LaMnInSe3 (P21/m)
functional: r²SCAN+rVV10
energy of formation: -1.34 eV/atom

AuBaSi3Y (Fmmm)
functional: r2SCAN
energy of formation: -0.66 eV/atom

AgRbSe4 (P212121)
functional: r²SCAN+rVV10
energy of formation: -0.46 eV/atom

Al4AuBa2Pd (Amm2)
functional: r2SCAN
energy of formation: -0.61 eV/atom

CoIr2Nb (Amm2)
functional: r2SCAN
energy of formation: -0.48 eV/atom

La2S4Y3 (C2/m)
functional: r2SCAN
energy of formation: -2.04 eV/atom

Ag2Cs3F9 (P-3m1)
functional: r2SCAN
energy of formation: -2.05 eV/atom

InRh2Ti2 (P4/mbm)
functional: r2SCAN
energy of formation: -0.69 eV/atom

Rb5GaAs2 (R-3m)
functional: r²SCAN+rVV10
energy of formation: -0.35 eV/atom

AlCu5Zn2 (I4/mmm)
functional: r2SCAN
energy of formation: -0.15 eV/atom

In2ZrF6 (P-3m1)
functional: r²SCAN+rVV10
energy of formation: -3.05 eV/atom

WPt12In3 (P4/mmm)
functional: r2SCAN
energy of formation: -0.41 eV/atom

Fe12P7Pr2 (P3)
functional: r2SCAN
energy of formation: -0.49 eV/atom

N3Na3Os (Cmcm)
functional: r2SCAN
energy of formation: -0.27 eV/atom

InNb6Sn (Amm2)
functional: r2SCAN
energy of formation: -0.14 eV/atom

Ga4Ta2Zr (I4/mmm)
functional: r2SCAN
energy of formation: -0.42 eV/atom

Co4GeNb9 (I4/mcm)
functional: r2SCAN
energy of formation: -0.15 eV/atom

Li2GeAs2 (P21/c)
functional: r2SCAN
energy of formation: -0.44 eV/atom

VRuBi (P4/nmm)
functional: r²SCAN+rVV10
energy of formation: -0.10 eV/atom

ZnAl2Se4 (Pm)
functional: r²SCAN+rVV10
energy of formation: -0.92 eV/atom

Br2EuHg (R-3m)
functional: r²SCAN+rVV10
energy of formation: -1.59 eV/atom

Ti3P-type Nb3Si
functional: r2SCAN
energy of formation: -0.48 eV/atom

C12H14O6 (P21/c)
functional: r²SCAN+rVV10
energy of formation: -0.43 eV/atom

Nb4Ni (Fmmm)
functional: r2SCAN
energy of formation: -0.04 eV/atom